[r2SCAN] Al3 As2 Sb1 (space group I-4m2), ε_biax = -1.5% in the (001) plane: energy relative to the unstrained structure = 3.887 meV per atom, avg. in-plane stress (+ = tension) = -1.690 GPa